- Si, aluminum–aluminum complex (Al_Si–Al_Si), charge -1, spin 1/2, about D3d symmetry, nucleus: Si with 4 Si at 2.35 to 2.36 Å, 3.74 Å from the atom with the most spin, mean of 6 alike: r2SCAN on HSE06 geometries spin-up minus spin-down electron count in the atom's Voronoi cell 0.027 electrons